Zr3PdNiCuAl3 (P-6) (+0.75% biaxial strain in the (11-20) plane) was studied in HSE06, where its theoretical band gap equals 0.00 eV.

Within evGW0@r2SCAN, chalcopyrite-type ZnSiP2 (biaxially strained by -2.4% in the (110) plane) is found to have a theoretical band gap of 1.73 eV. As measured, unstrained ZnSiP2 (I-42d) has a band gap of 2.13 eV (77 K, pseudodirect or indirect, weak, E perpendicular to c, possibly defect-related, absorption).

Within r2SCAN, HfScLu3N4 (No. 8) is found to have a theoretical band gap of 0.00 eV.

Within PBEsol+DMFT, MnNi2Sb (P4/mmm) is found to have a theoretical band gap of 0.00 eV.

Within PBEsol+DMFT, Mn2IrCo2PdGa2 (Fmm2) is found to have a theoretical band gap of 0.00 eV.

Within PBEsol, CaScSn6 (P4/mmm) is found to have a theoretical band gap of 0.00 eV.

zinc-blende TaC was studied in WC, where its theoretical band gap equals 0.00 eV.

SnHfSe4 (No. 164) (biaxially strained by +1% in the (0001) plane) was studied in LDA (remark: doubtful: the gap is so narrow that the bands may be crossed or inverted), where its theoretical band gap equals 0.06 eV.

Zn2SrK2Se3S (No. 1) (P1-ordered, unlike-pair fraction 44%) was studied in PBEsol+D3, where its theoretical band gap equals 1.48 eV.

GeSn2Zn3O6 (No. 99) (at p = 1 GPa) was studied in HSE06, where its theoretical band gap equals 2.24 eV.

Within HSE06, ordered Ba0.5Ca0.5Zn2As2 (No. 65) is found to have a theoretical band gap of 0.69 eV.

Within HSE06+D3(BJ), AsOF (No. 4) is found to have a theoretical band gap of 4.85 eV.